the gas-phase reaction of Ni(PF3)3 with HCl giving the oxidative-addition product NiHCl(PF3)3 was studied in PBE0-D3(BJ)//ωB97X-D3(BJ) (remark: the same calculation in ωB97M-V missed its lab check on transition metals' reaction enthalpies; the path may end in a higher isomer of the product), where its enthalpy change from reactants to products at 298 K equals -34.0 kJ mol⁻¹. Vacancy-mediated Cu diffusion in Ta2C (No. 164) (substitutional on the Ta site, paired with V_Ta) was studied in optB86b-vdW on r²SCAN geometries (remark: not checked against measurements), where its solute–vacancy binding energy (positive = attractive) equals 0.85 eV. Within ωB97M-V//ωB97X-D3(BJ), the gas-phase dissociation GeMe(vinyl)⁺ → GeMe⁺ + C2H3 (remark: not checked against measurements) is found to have an energy of dissociation at 0 K of 2.24 eV. the gas-phase electron-impact dissociative ionization e + SnFI3 → SnI3⁺ + F + 2e was studied in PBE0-D3(BJ)//ωB97X-D3(BJ) (remark: not checked against measurements), where its thermochemical threshold Eth(0 K) equals 11.98 eV.